FrNiBr3 in No. 194, neutral Ni monovacancy (V_Ni), 30-atom cell; r²SCAN+rVV10; total magnetic moment per cell 8 μ_B; highest spin magnetic moment among all atomic sites 1.523 μ_B
GaAl2P3 in No. 156, neutral P monovacancy (V_P) (next to 3 Al and 1 Ga), 24-atom cell; PBEsol+D3 (remark: doubtful: the moment doesn't fit the electron count, so bands are partly filled on this k-mesh); total magnetic moment per cell 0.778 μ_B; highest spin magnetic moment among all atomic sites 0.134 μ_B
MgAl2O4 in Cmcm, C substituting for O (next to 3 Al), 4.17% C; AK13; total magnetic moment per cell 1.996 μ_B; highest spin magnetic moment among all atomic sites 0.808 μ_B
Li5HF4 in No. 166, neutral Li monovacancy (V_Li) (site 2 of 3), 40-atom cell; AM05; total magnetic moment per cell 1.003 μ_B; highest spin magnetic moment among all atomic sites 0.121 μ_B
GaSF, Sn substituting for Ga (Sn_Ga) in a sheet, 1 in 12; BLYP; total magnetic moment per cell 1 μ_B; highest spin magnetic moment among all atomic sites 0.271 μ_B
beta-V2O5 in P21/m, Sc substituting for V (4-fold site), 1 in 8; r²SCAN+D3(BJ); total magnetic moment per cell 2 μ_B; highest spin magnetic moment among all atomic sites 0.524 μ_B
berndtite (tin(IV) sulfide) in No. 164, Ru substituting for Sn (Ru_Sn), 1 in 9; PBEsol+SOC; total magnetic moment per cell 1.942 μ_B; highest spin magnetic moment among all atomic sites 0.975 μ_B; magnitude of the largest atomic orbital magnetic moment 0.105 μ_B
hexagonal mercury(II) oxide, Au substituting for Hg (Au_Hg), 1 in 12; r²SCAN+D3(BJ)-ATM; total magnetic moment per cell 1 μ_B; highest spin magnetic moment among all atomic sites 0.318 μ_B
cubic indium(III) nitride, Ni substituting for In (Ni_In), 1 in 16; PBEsol+U; total magnetic moment per cell 2.927 μ_B; highest spin magnetic moment among all atomic sites 1.819 μ_B
matlockite-type BaFBr in No. 129, Se substituting for Br (Se_Br), 1 in 8; r2SCAN; total magnetic moment per cell 0.999 μ_B; highest spin magnetic moment among all atomic sites 0.504 μ_B
LaVO3 in R-3c, neutral V vacancy, 30-atom cell; HSE06 (remark: not the ground state); total magnetic moment per cell 7 μ_B; highest spin magnetic moment among all atomic sites 1.558 μ_B
CsAuS in No. 63, P substituting for S (P_S), 1 in 8; PBEsol+SOC; total magnetic moment per cell 0.994 μ_B; highest spin magnetic moment among all atomic sites 0.242 μ_B; magnitude of the largest atomic orbital magnetic moment 0.027 μ_B